Computed values

When Pt3HfTeSe7 (P3m1) (at 1 GPa) is calculated with MN15-L, the density of electronic states g(E) within roughly 0.4 eV on either side of the Fermi level is 0.240 states/eV per atom.